Computed values

We ran PET-OMat-S (machine-learned potential) on ScTaO4 (scandium orthotantalate) (I4_1md) and found that its volume is 12 Å³ per atom.